When C₁₂H₁₂CuN₁₀O₆ (P-1, #2) is calculated with r²SCAN+rVV10, the elastic constant (C11) is 20.1 GPa, the elastic constant (C12) is 13.2 GPa, the elastic constant (C13) is 14.2 GPa, the elastic constant (C22) is 29.3 GPa, the elastic constant (C23) is 9.3 GPa and the elastic constant (C33) is 27.8 GPa.

We ran DFT (r2SCAN) on VCoRhCu (F-43m, #216) and found that its electrons per atom (filled shells, Cu 3d) is 9.7 and its band centre from the Fermi level (filled shells, Cu 3d) is -2.83 eV.

We ran r²SCAN+rVV10 on C₁₂H₃₆Cl₂P₄W (I-42m, #121) and found that its hole mass (in the ab plane) is 23 m_e and its hole mass (along c) is 18 m_e.

We ran r²SCAN+rVV10 on clinometaborite (HBO₂) and found that its gap slope with pressure is 165 meV/GPa, its theoretical gap slope with log volume is -3.85 eV, its theoretical least direct gap slope with log volume is -3.82 eV and its hydrostatic bulk modulus is 23.3 GPa.

We ran DFT (r2SCAN) on Hf6AgAs2 (P-62m) and found that its volume is 19.7 Å³ per atom.

When Y₃Zn₈Ga₃ (Immm, #71) is calculated with DFT (r2SCAN), the reflectance (450 nm) is 54 %, the reflectance (550 nm) is 59 %, the reflectance (633 nm) is 61 % and the reflectance (650 nm) is 62 %.

When ordered Mg₀.₇₅Cd₀.₂₅S (P-43m, #215) is calculated with DFT (r2SCAN), the bulk over shear modulus is 2.99, the longitudinal sound speed is 5.57 km/s, the transverse sound speed is 2.68 km/s, the mean sound speed is 3.01 km/s, the Debye temperature is 314 K and the minimum lattice thermal conductivity is 0.74 W/(m K).

When PtGaAl (F-43m, #216) is calculated with DFT (r2SCAN), the absorption of a small sphere in water (400 to 700 nm) is 40 μm²/μm³ and the absorption of a small sphere in water (700 to 1350 nm) is 1.5 μm²/μm³.

We ran r²SCAN+rVV10 on In₅As₃S₃ (Pmm2, #25) and found that its electron density of states mass is 0.11 m_e, its effective density of conduction states at 300 K is 9e+17 per cm³, its distance to the next conduction band is 1.33 eV, its hole mass is 0.29 m_e, its hole density of states mass is 0.93 m_e and its effective density of valence states at 300 K is 2.3e+19 per cm³.

We ran DFT (r2SCAN) on Zr₆Ir₅Cu (Immm, #71) and found that its states at the Fermi level is 0.83 per eV per atom.

When Sc₄Sn₂N (I4/mmm, #139) is calculated with DFT (r2SCAN), the formation energy is -1.15 eV per atom.

When MgV4O10 (Amm2) is calculated with r²SCAN+U, the elastic constant (C44) is 4.2 GPa, the elastic constant (C55) is 16.2 GPa and the elastic constant (C66) is 58.5 GPa.

When ordered Ca₃Sb₁.₅P₀.₅ (P2₁/c, #14) is calculated with r²SCAN with spin–orbit coupling, the valence spin splitting is 0.00 meV, the valence spin splitting coefficient α is 0.00 eV Å, the conduction spin splitting is 0.00 meV and the conduction spin splitting coefficient α is 0.00 eV Å.

We ran DFT (r2SCAN) on Ca3Pd6Bi5 (Immm) and found that its permittivity at 633 nm (ε1) is -4.6 and its permittivity at 633 nm (ε2) is 12.

We ran hybrid DFT (HSE06) on Rb₃La₂CeS₆ (C2/m, #12) and found that its theoretical band gap is 3.04 eV.

When ZrVTe4 (C2/m) is calculated with r²SCAN+rVV10, the net magnetic moment is 0.00 μB per atom.